1. defect chalcopyrite zinc gallium telluride, temperature: 700, grain: 20: HSE06 hybrid DFT lattice thermal conductivity along the c axis at 700 K (BTE, HSE06) 2.36 W/m-K